## ScAl3N4 in #6
HSE06 results
calculated energy gap: 4.96 eV